Calculations on Mg3ZnSi2O8 in Cm with r2SCAN meta-GGA (remark: without LO-TO splitting) yield a highest zone-center phonon frequency of 880 cm⁻¹.
With DFT (PBEsol), we obtain for Ba2CaLaSb2 in P-4m2 (on the lattice of Ba2CaScSb2) (remark: without LO-TO splitting) a highest zone-center phonon frequency of 175 cm⁻¹.
With DFT (PBEsol), we obtain for VMo2CrO6 in R3 (at 6 GPa) (remark: without LO-TO splitting) a highest zone-center phonon frequency of 718 cm⁻¹.
Calculations on In<sub>2</sub>SbGaAlAs<sub>5</sub> in Cm (ε = +4.5% along [001], all other strain components zero) with SevenNet-0 (machine-learned potential) (remark: without LO-TO splitting) yield a highest zone-center phonon frequency of 282 cm⁻¹.